Relaxed structures from a DFT study of these cases, among others:
- the reaction 1/2 F2(g) → F(surface) on initially bare NiAl(110), after adsorbing 1.1 F per nm²
- the reaction F(g) → F(surface) on initially bare NiAl(110), after adsorbing 1.1 F per nm²
- the reaction HF(g) → F(surface) + 1/2 H2(g) on initially bare NiAl(110), after adsorbing 1.1 F per nm²
- the removal of one surface atom as Ni(g) on bare NiAl(110)
- the reaction 1/2 F2(g) → F(surface) on initially bare NiAl(110), after adsorbing 4.3 F per nm²
- the reaction F(g) → F(surface) on initially bare NiAl(110), after adsorbing 4.3 F per nm²
- the reaction HF(g) → F(surface) + 1/2 H2(g) on initially bare NiAl(110), after adsorbing 4.3 F per nm²
- the removal of one surface atom as Ni(g) on initially bare NiAl(110), after adsorbing 4.3 F per nm²

They can include metastable forms and reference structures, such as a clean host or a free molecule. Learned potentials proposed many of the starting structures, and made any amorphous part.

The surface at one coverage (Al32FNi32), relaxed in r2SCAN+rVV10 with the first 32 atoms held:
65
Lattice="11.4299 0 0 -5.7149 8.0822 0 0 0 26" pbc="T T F"
Al 1.429 0 2
Al 4.286 0 2
Al 7.144 0 2
Al 10.001 0 2
Ni 0 2.021 2
Ni 2.857 2.021 2
Ni 5.715 2.021 2
Ni 8.572 2.021 2
Al -1.429 4.041 2
Al 1.429 4.041 2
Al 4.286 4.041 2
Al 7.144 4.041 2
Ni -2.857 6.062 2
Ni 0 6.062 2
Ni 2.857 6.062 2
Ni 5.715 6.062 2
Ni 0 0 4.021
Ni 2.857 0 4.021
Ni 5.715 0 4.021
Ni 8.572 0 4.021
Al -1.429 2.021 4.021
Al 1.429 2.021 4.021
Al 4.286 2.021 4.021
Al 7.144 2.021 4.021
Ni -2.857 4.041 4.021
Ni 0 4.041 4.021
Ni 2.858 4.041 4.021
Ni 5.715 4.041 4.021
Al -4.286 6.062 4.021
Al -1.429 6.062 4.021
Al 1.429 6.062 4.021
Al 4.286 6.062 4.021
Al 1.429 0.004 6.032
Ni -0.005 2.017 6
Ni 2.863 2.016 6
Ni 5.71 2.025 6
Ni 8.577 2.026 6.001
Al -1.436 4.046 6.021
Al 4.293 4.046 6.02
Al 7.143 4.038 6.031
Ni -2.863 6.062 6.001
Ni 5.721 6.062 6
Al -1.435 8.078 6.021
Al 4.293 8.078 6.02
Al 7.144 0.004 6.05
Al 1.429 4.038 6.051
Ni 0.022 6.062 6.069
Ni 2.836 6.062 6.072
Ni 0.002 0.009 7.931
Ni 2.853 0.009 7.93
Ni 5.67 0.008 7.913
Ni 8.619 0.01 7.913
Ni -0.046 4.034 7.913
Ni 2.905 4.034 7.913
Ni 5.719 4.033 7.932
Ni 8.566 4.032 7.931
Al -1.429 2.022 8.14
Al 1.429 2.036 8.122
Al 4.285 2.019 8.14
Al 7.143 2.005 8.123
Al -4.285 6.063 8.127
Al -1.466 6.063 8.125
Al 4.324 6.063 8.123
Al 1.427 6.062 8.357
F 1.474 6.068 10.037

The surface at one coverage (Al32F4Ni32), relaxed in r2SCAN+rVV10 with the first 32 atoms held:
68
Lattice="11.4299 0 0 -5.7149 8.0822 0 0 0 26" pbc="T T F"
Al 1.429 0 2
Al 4.286 0 2
Al 7.144 0 2
Al 10.001 0 2
Ni 0 2.021 2
Ni 2.857 2.021 2
Ni 5.715 2.021 2
Ni 8.572 2.021 2
Al -1.429 4.041 2
Al 1.429 4.041 2
Al 4.286 4.041 2
Al 7.144 4.041 2
Ni -2.857 6.062 2
Ni 0 6.062 2
Ni 2.857 6.062 2
Ni 5.715 6.062 2
Ni 0 0 4.021
Ni 2.857 0 4.021
Ni 5.715 0 4.021
Ni 8.572 0 4.021
Al -1.429 2.021 4.021
Al 1.429 2.021 4.021
Al 4.286 2.021 4.021
Al 7.144 2.021 4.021
Ni -2.857 4.041 4.021
Ni 0 4.041 4.021
Ni 2.858 4.041 4.021
Ni 5.715 4.041 4.021
Al -4.286 6.062 4.021
Al -1.429 6.062 4.021
Al 1.429 6.062 4.021
Al 4.286 6.062 4.021
Ni 2.914 2.045 5.902
Al 1.423 0.035 5.995
Al 4.273 0.018 6.018
Al 7.17 0.032 6.025
Ni -0.047 2.014 5.992
Ni 5.709 2.02 6.019
Al 7.122 4.041 6.016
Al 4.302 4.059 5.992
Ni 2.818 6.038 6.034
Ni -2.848 6.052 6.046
Ni 5.703 6.071 5.973
Al 4.27 8.068 6.017
Ni 8.614 2.065 6.092
Al -1.406 4.071 6.088
Ni 0.013 6.086 6.09
Al 1.367 4.003 6.192
Ni 1.535 2.052 7.841
Ni 0.014 0.025 7.877
Ni 2.766 0.011 7.901
Ni 5.73 0.04 7.896
Ni 5.67 4.042 7.931
Ni 8.423 4.012 7.917
Ni 2.987 4.063 7.914
Ni 8.611 0.079 7.953
Al 4.187 2.007 8.142
Al 4.291 6.11 8.141
Al 7.054 6.08 8.072
Al -1.478 6.245 8.113
Al 7.105 2.033 8.165
Al -1.256 2.061 8.176
Al 1.479 6.153 8.189
F -1.81 5.121 9.365
F -0.576 2.896 9.651
Al 1.17 3.45 9.7
F 0.893 5.24 9.677
F 1.675 3.135 11.233

The surface at one coverage (Al32F8Ni32), relaxed in r2SCAN+rVV10 with the first 32 atoms held:
72
Lattice="11.4299 0 0 -5.7149 8.0822 0 0 0 26" pbc="T T F"
Al 1.429 0 2
Al 4.286 0 2
Al 7.144 0 2
Al 10.001 0 2
Ni 0 2.021 2
Ni 2.857 2.021 2
Ni 5.715 2.021 2
Ni 8.572 2.021 2
Al -1.429 4.041 2
Al 1.429 4.041 2
Al 4.286 4.041 2
Al 7.144 4.041 2
Ni -2.857 6.062 2
Ni 0 6.062 2
Ni 2.857 6.062 2
Ni 5.715 6.062 2
Ni 0 0 4.021
Ni 2.857 0 4.021
Ni 5.715 0 4.021
Ni 8.572 0 4.021
Al -1.429 2.021 4.021
Al 1.429 2.021 4.021
Al 4.286 2.021 4.021
Al 7.144 2.021 4.021
Ni -2.857 4.041 4.021
Ni 0 4.041 4.021
Ni 2.858 4.041 4.021
Ni 5.715 4.041 4.021
Al -4.286 6.062 4.021
Al -1.429 6.062 4.021
Al 1.429 6.062 4.021
Al 4.286 6.062 4.021
Ni 8.563 1.914 5.921
Ni 0.092 2.124 5.938
Ni -0.124 6.009 5.88
Ni 5.765 6.152 5.912
Ni 5.655 2.007 6.039
Ni 2.804 2.168 5.973
Al -1.551 3.967 6.028
Al 1.362 8.022 5.994
Al 1.566 0.043 6.086
Ni 7.127 3.982 6.088
Al 4.419 4.087 6.095
Ni -2.932 6.036 6.068
Ni 3.095 6.168 6.078
Ni -1.497 8.071 6.074
Al 10.19 0.112 6.235
Al 1.568 4.249 6.152
Ni 1.289 6.307 7.797
Al 3.895 1.52 7.903
Ni -0.06 4.299 7.889
Al 6.819 5.493 7.897
Ni 8.524 0.178 7.953
Ni 5.846 0.408 7.984
Ni -1.411 2.1 7.956
Al 1.063 2.25 8.039
Al 7.338 2.375 7.954
Al -1.295 6.458 7.965
Ni -2.617 4.364 8.105
Al 3.694 6.101 8.395
F 5.381 5.736 9.005
F 2.48 1.767 9.106
Al 1.276 5.001 9.72
Al -1.144 3.536 9.802
F 3.077 4.892 9.787
Al 1.335 7.811 9.76
Al 9.629 0.862 10.019
F 4.972 7.904 10.778
F 0.286 4.055 10.901
F 1.159 6.408 10.886
F 8.049 0.572 10.97
F -1.627 2.393 11.072

The surface at one coverage (Al32F12Ni32), relaxed in r2SCAN+rVV10 with the first 32 atoms held:
76
Lattice="11.4299 0 0 -5.7149 8.0822 0 0 0 26" pbc="T T F"
Al 1.429 0 2
Al 4.286 0 2
Al 7.144 0 2
Al 10.001 0 2
Ni 0 2.021 2
Ni 2.857 2.021 2
Ni 5.715 2.021 2
Ni 8.572 2.021 2
Al -1.429 4.041 2
Al 1.429 4.041 2
Al 4.286 4.041 2
Al 7.144 4.041 2
Ni -2.857 6.062 2
Ni 0 6.062 2
Ni 2.857 6.062 2
Ni 5.715 6.062 2
Ni 0 0 4.021
Ni 2.857 0 4.021
Ni 5.715 0 4.021
Ni 8.572 0 4.021
Al -1.429 2.021 4.021
Al 1.429 2.021 4.021
Al 4.286 2.021 4.021
Al 7.144 2.021 4.021
Ni -2.857 4.041 4.021
Ni 0 4.041 4.021
Ni 2.858 4.041 4.021
Ni 5.715 4.041 4.021
Al -4.286 6.062 4.021
Al -1.429 6.062 4.021
Al 1.429 6.062 4.021
Al 4.286 6.062 4.021
Ni 2.885 2.126 5.84
Ni 5.742 6.167 5.84
Ni 8.481 1.966 5.872
Ni -0.092 6.007 5.872
Ni 5.701 2.016 5.962
Al -1.494 3.953 5.97
Ni -2.871 6.057 5.962
Al 1.363 7.994 5.97
Ni 4.22 0.044 6.098
Ni 7.078 4.085 6.098
Al 10.194 0.195 6.227
Ni 0.284 2.169 6.2
Al 1.621 4.236 6.227
Ni 3.142 6.21 6.2
Al 1.62 0.079 6.281
Al 4.477 4.12 6.282
Ni 8.475 0.238 7.874
Ni 5.826 0.415 7.916
Al 3.997 1.787 7.908
Ni -1.552 2.251 7.86
Al 7.299 2.407 7.919
Ni -0.098 4.279 7.874
Ni -2.747 4.456 7.916
Al 6.855 5.828 7.908
Ni 1.306 6.292 7.86
Al -1.274 6.448 7.919
F 4.231 3.564 8.164
F -4.342 7.605 8.164
Al 0.851 2.286 8.821
Al 3.708 6.327 8.821
F 2.566 1.71 8.997
F 5.423 5.752 8.997
Al -1.583 3.869 9.748
Al 1.274 7.91 9.748
Al 9.678 0.974 9.915
Al 1.106 5.015 9.915
F 0.125 1.093 9.966
F 2.982 5.134 9.966
F 1.335 3.303 10.377
F 4.194 7.344 10.377
F 7.994 0.779 10.858
F -1.722 2.52 10.94
F -0.579 4.819 10.858
F 1.135 6.561 10.94

The surface at one coverage (Al32F12Ni32), relaxed in r2SCAN+rVV10 with the first 32 atoms held:
76
Lattice="11.4299 0 0 -5.7149 8.0822 0 0 0 26" pbc="T T F"
Al 1.429 0 2
Al 4.286 0 2
Al 7.144 0 2
Al 10.001 0 2
Ni 0 2.021 2
Ni 2.857 2.021 2
Ni 5.715 2.021 2
Ni 8.572 2.021 2
Al -1.429 4.041 2
Al 1.429 4.041 2
Al 4.286 4.041 2
Al 7.144 4.041 2
Ni -2.857 6.062 2
Ni 0 6.062 2
Ni 2.857 6.062 2
Ni 5.715 6.062 2
Ni 0 0 4.021
Ni 2.857 0 4.021
Ni 5.715 0 4.021
Ni 8.572 0 4.021
Al -1.429 2.021 4.021
Al 1.429 2.021 4.021
Al 4.286 2.021 4.021
Al 7.144 2.021 4.021
Ni -2.857 4.041 4.021
Ni 0 4.041 4.021
Ni 2.858 4.041 4.021
Ni 5.715 4.041 4.021
Al -4.286 6.062 4.021
Al -1.429 6.062 4.021
Al 1.429 6.062 4.021
Al 4.286 6.062 4.021
Ni 5.739 6.181 5.84
Ni 8.47 1.982 5.877
Ni 2.89 2.155 5.882
Ni -0.053 5.963 5.865
Al 1.36 8 5.948
Ni 5.655 2.034 6.045
Al -1.48 3.942 5.958
Ni -2.885 6.028 5.959
Al 4.436 4.123 6.101
Ni 7.066 4.079 6.095
Ni -1.477 8.053 6.058
Ni 0.289 2.149 6.202
Ni 3.121 6.209 6.225
Al 1.614 0.065 6.265
Al 10.161 0.198 6.26
Al 1.651 4.227 6.291
Al 3.939 1.518 7.83
Ni 8.392 0.238 7.896
Ni 5.903 0.368 7.915
Ni -1.553 2.223 7.859
Al 7.294 2.423 7.937
Ni -0.097 4.241 7.874
Ni -2.721 4.417 7.905
Al 6.886 5.786 7.897
Ni 1.254 6.332 7.913
Al -1.269 6.408 7.892
F -4.356 7.555 8.194
Al 3.735 6.248 8.678
Al 0.87 2.247 8.816
F 5.426 5.563 8.904
F 2.615 1.699 9.013
F 3.054 4.937 9.7
Al -1.563 3.855 9.756
Al 9.707 0.919 9.895
Al 1.164 4.939 9.887
F 0.141 1.048 9.957
Al 1.087 7.903 10.069
F 4.248 7.236 10.177
F 1.343 3.242 10.385
F -0.548 4.822 10.825
F 5.488 0.395 10.921
F 8.164 0.662 10.876
F -1.683 2.497 10.912
F 1.401 6.345 10.979

The surface at one coverage (Al32F16Ni32), relaxed in r2SCAN+rVV10 with the first 32 atoms held:
80
Lattice="11.4299 0 0 -5.7149 8.0822 0 0 0 26" pbc="T T F"
Al 1.429 0 2
Al 4.286 0 2
Al 7.144 0 2
Al 10.001 0 2
Ni 0 2.021 2
Ni 2.857 2.021 2
Ni 5.715 2.021 2
Ni 8.572 2.021 2
Al -1.429 4.041 2
Al 1.429 4.041 2
Al 4.286 4.041 2
Al 7.144 4.041 2
Ni -2.857 6.062 2
Ni 0 6.062 2
Ni 2.857 6.062 2
Ni 5.715 6.062 2
Ni 0 0 4.021
Ni 2.857 0 4.021
Ni 5.715 0 4.021
Ni 8.572 0 4.021
Al -1.429 2.021 4.021
Al 1.429 2.021 4.021
Al 4.286 2.021 4.021
Al 7.144 2.021 4.021
Ni -2.857 4.041 4.021
Ni 0 4.041 4.021
Ni 2.858 4.041 4.021
Ni 5.715 4.041 4.021
Al -4.286 6.062 4.021
Al -1.429 6.062 4.021
Al 1.429 6.062 4.021
Al 4.286 6.062 4.021
Ni -0.074 5.995 5.847
Ni 8.473 1.98 5.901
Ni 2.92 2.114 5.937
Al -1.46 3.946 5.901
Ni 5.784 6.192 5.921
Al 1.464 7.971 5.878
Ni 5.662 1.974 5.968
Ni -2.947 6.025 6.048
Ni -1.551 8.064 6.029
Al 1.577 0.057 6.095
Ni 6.994 4.043 6.147
Al 4.462 4.065 6.117
Ni 0.28 2.125 6.244
Ni 3.164 6.146 6.2
Al 10.174 0.167 6.319
Al 1.617 4.206 6.298
Ni 5.825 0.211 7.609
Ni -2.736 4.246 7.777
Ni 1.291 6.244 7.803
Ni 8.355 0.186 7.875
Ni 9.8 2.212 7.911
Ni -0.223 4.188 7.852
Al -1.288 6.305 7.874
Al 7.152 2.346 7.993
Al 6.845 5.726 8.049
Al 0.906 2.109 8.637
Al 3.614 6.261 8.828
F 5.238 5.446 8.907
F 2.495 1.208 9.049
F -4.144 6.981 9.261
F 6.44 2.218 9.637
F -1.805 6.626 9.586
F 0.039 1.021 9.762
Al 6.421 0.293 9.897
Al 9.565 0.863 9.918
Al 1.012 5.033 9.853
F 1.444 3.228 9.96
Al -1.802 3.801 9.996
F 2.814 5.216 10.085
Al -2.75 7.989 10.139
F 4.212 7.254 10.291
F 4.701 0.58 10.48
F -3.128 4.544 10.693
F 0.759 6.693 10.662
F 7.919 0.623 10.829
F -0.416 4.551 10.875
F 9.729 2.292 10.995
F 2.324 0.022 11.634

The surface at one coverage (Al32F16Ni32), relaxed in r2SCAN+rVV10 with the first 32 atoms held:
80
Lattice="11.4299 0 0 -5.7149 8.0822 0 0 0 26" pbc="T T F"
Al 1.429 0 2
Al 4.286 0 2
Al 7.144 0 2
Al 10.001 0 2
Ni 0 2.021 2
Ni 2.857 2.021 2
Ni 5.715 2.021 2
Ni 8.572 2.021 2
Al -1.429 4.041 2
Al 1.429 4.041 2
Al 4.286 4.041 2
Al 7.144 4.041 2
Ni -2.857 6.062 2
Ni 0 6.062 2
Ni 2.857 6.062 2
Ni 5.715 6.062 2
Ni 0 0 4.021
Ni 2.857 0 4.021
Ni 5.715 0 4.021
Ni 8.572 0 4.021
Al -1.429 2.021 4.021
Al 1.429 2.021 4.021
Al 4.286 2.021 4.021
Al 7.144 2.021 4.021
Ni -2.857 4.041 4.021
Ni 0 4.041 4.021
Ni 2.858 4.041 4.021
Ni 5.715 4.041 4.021
Al -4.286 6.062 4.021
Al -1.429 6.062 4.021
Al 1.429 6.062 4.021
Al 4.286 6.062 4.021
Ni 8.639 1.829 5.85
Ni 5.641 2.122 5.897
Ni 4.283 4.184 5.921
Ni -0.121 6.148 5.89
Al 4.149 0.092 6.007
Ni 2.849 2.192 5.962
Ni 5.945 5.91 5.969
Ni -2.81 6.103 5.967
Ni 2.68 6.108 6.002
Ni 1.501 0.052 6.147
Ni 0.001 2.017 6.079
Ni -1.432 4.033 6.111
Al 7.002 0.037 6.161
Al 1.188 4.128 6.208
Al 4.619 7.949 6.206
Al 7.465 3.92 6.251
Ni 4.29 6.01 7.726
Ni 7.057 1.926 7.826
Ni 2.906 4.112 7.802
Ni 8.698 0.04 7.855
Al 4.421 2.214 7.91
Al 9.567 2.299 7.888
Ni 5.738 4.098 7.867
Al -1.308 5.965 7.948
Al 1.705 1.921 8.027
Al -4.356 6.238 8.005
F -0.621 7.435 8.902
F 3.278 1.275 8.952
F -0.228 5.032 8.973
F -2.798 5.978 8.969
F -4.939 7.354 9.305
Al 1.041 8.075 9.258
F -1.387 2.836 9.535
Al 4.66 7.483 9.481
Al 1.496 4.779 9.615
F 0.935 1.783 9.676
Al 4.338 4.651 9.811
Al 6.68 2.793 9.978
F 1.387 6.526 10.141
F 6.369 1.056 10.648
F 10.449 0.651 10.712
F 4.733 6.175 10.722
F 2.872 4.551 10.821
Al -0.322 2.335 10.865
F 7.916 3.327 10.95
F 5.253 3.503 10.854
F 0.56 3.885 10.859
F -0.494 2.314 12.494

The surface at one coverage (Al32F24Ni32, net moment 1.4 μB), relaxed in r2SCAN+rVV10 with the first 32 atoms held:
88
Lattice="11.4299 0 0 -5.7149 8.0822 0 0 0 26" pbc="T T F"
Al 1.429 0 2
Al 4.286 0 2
Al 7.144 0 2
Al 10.001 0 2
Ni 0 2.021 2
Ni 2.857 2.021 2
Ni 5.715 2.021 2
Ni 8.572 2.021 2
Al -1.429 4.041 2
Al 1.429 4.041 2
Al 4.286 4.041 2
Al 7.144 4.041 2
Ni -2.857 6.062 2
Ni 0 6.062 2
Ni 2.857 6.062 2
Ni 5.715 6.062 2
Ni 0 0 4.021
Ni 2.857 0 4.021
Ni 5.715 0 4.021
Ni 8.572 0 4.021
Al -1.429 2.021 4.021
Al 1.429 2.021 4.021
Al 4.286 2.021 4.021
Al 7.144 2.021 4.021
Ni -2.857 4.041 4.021
Ni 0 4.041 4.021
Ni 2.858 4.041 4.021
Ni 5.715 4.041 4.021
Al -4.286 6.062 4.021
Al -1.429 6.062 4.021
Al 1.429 6.062 4.021
Al 4.286 6.062 4.021
Ni 8.705 1.738 5.915
Ni 0.018 1.994 5.931
Ni -2.825 6.034 5.893
Ni -0.053 6.084 5.928
Ni 2.706 6.231 5.919
Ni 2.82 2.048 5.961
Ni 5.552 2.12 6.023
Ni -1.387 3.976 5.968
Ni 5.933 5.85 5.993
Ni -4.238 8.038 5.978
Al 4.14 0.018 6.082
Al 7.522 3.872 6.142
Ni 4.093 4.131 6.085
Al 6.911 0.095 6.23
Al 1.41 4.065 6.16
Al 4.613 7.924 6.204
Ni 5.843 4.044 7.646
Ni 4.247 5.989 7.685
Ni 7.215 2.116 7.914
Al 9.652 2.325 7.926
Ni 1.472 5.978 7.924
Ni 2.858 8.016 7.863
Al 4.112 2.507 8.032
Al 6.886 6.222 8.148
F -1.245 3.912 8.715
F -2.762 6.121 8.666
F -4.603 7.93 8.764
F 3.865 0.886 9.011
F -0.285 6.292 8.994
F -0.838 1.548 9.245
F 1.437 2.362 9.386
F 1.718 4.846 9.59
F 3.842 3.215 9.728
Al 7.406 0.711 9.819
Al -1.535 5.374 9.759
F 6.612 5.526 9.81
Al 7.107 3.621 9.876
Al 3.861 6.784 9.871
Al 0.603 0.883 10.115
F -2.824 4.396 10.542
F 5.79 0.359 10.575
Al 1.05 3.623 10.593
Al 3.985 0.423 10.683
F 5.216 7.71 10.729
F 2.171 0.434 10.92
F 7.767 2.081 10.878
F 2.57 7.588 10.873
F -0.358 4.59 10.959
F 4.011 5.419 10.985
F -1.78 6.78 10.953
F 5.881 3.587 11.147
F 0.29 2.153 11.373
Al 4.151 3.688 11.567
F 4.105 1.779 11.745
F 2.317 3.641 11.749
F 4.387 3.982 13.179

The surface at one coverage (Al32F24Ni32, net moment 1.2 μB), relaxed in r2SCAN+rVV10 with the first 32 atoms held:
88
Lattice="11.4299 0 0 -5.7149 8.0822 0 0 0 26" pbc="T T F"
Al 1.429 0 2
Al 4.286 0 2
Al 7.144 0 2
Al 10.001 0 2
Ni 0 2.021 2
Ni 2.857 2.021 2
Ni 5.715 2.021 2
Ni 8.572 2.021 2
Al -1.429 4.041 2
Al 1.429 4.041 2
Al 4.286 4.041 2
Al 7.144 4.041 2
Ni -2.857 6.062 2
Ni 0 6.062 2
Ni 2.857 6.062 2
Ni 5.715 6.062 2
Ni 0 0 4.021
Ni 2.857 0 4.021
Ni 5.715 0 4.021
Ni 8.572 0 4.021
Al -1.429 2.021 4.021
Al 1.429 2.021 4.021
Al 4.286 2.021 4.021
Al 7.144 2.021 4.021
Ni -2.857 4.041 4.021
Ni 0 4.041 4.021
Ni 2.858 4.041 4.021
Ni 5.715 4.041 4.021
Al -4.286 6.062 4.021
Al -1.429 6.062 4.021
Al 1.429 6.062 4.021
Al 4.286 6.062 4.021
Ni 8.712 1.747 5.892
Ni 0.021 1.999 5.909
Ni 2.812 2.027 5.92
Ni 5.833 5.807 5.91
Ni -2.844 6.021 5.879
Ni -0.04 6.089 5.933
Ni -1.397 3.985 5.961
Ni 2.745 6.219 5.97
Ni -4.255 8.025 5.961
Al 4.135 0.012 6.09
Ni 5.487 2.15 6.106
Al 7.448 3.861 6.147
Al 6.931 0.088 6.232
Al 1.407 4.073 6.162
Ni 4.047 4.102 6.197
Al 4.623 7.928 6.197
Ni 5.875 4.089 7.785
Ni 4.351 6.041 7.777
Ni 7.243 2.037 7.874
Al 9.692 2.273 7.902
Al 6.877 6.361 7.92
Ni 2.922 8.004 7.875
Ni 1.52 5.945 8.019
Al 3.655 2.586 8.167
F -1.596 3.986 8.519
F -2.914 6.229 8.696
F -4.527 8.003 8.706
F -0.366 6.231 8.834
F 4.127 0.962 9.013
F 1.995 2.28 8.975
F -0.502 1.855 9.102
F 4.066 3.418 9.709
Al -1.642 5.403 9.669
Al 7.543 0.651 9.832
Al 7.186 3.442 9.778
F 1.672 4.933 9.823
Al 4.15 6.95 9.94
Al 0.924 1.179 9.961
F -3.063 4.585 10.441
F 5.98 0.201 10.579
Al 4.189 0.458 10.682
F 5.457 8.014 10.66
F -0.64 4.477 10.77
F 2.387 0.602 10.861
F 7.827 2.086 10.866
F -1.731 6.821 10.873
F 2.832 7.707 10.92
F 6.076 3.844 11.058
F 4.257 5.59 11.056
F 0.654 2.462 11.178
Al 1.055 4.25 11.298
F 4.458 1.857 11.65
Al 4.38 3.809 11.591
F 2.645 3.632 11.767
F 0.887 5.286 12.572
F 4.737 4.031 13.189
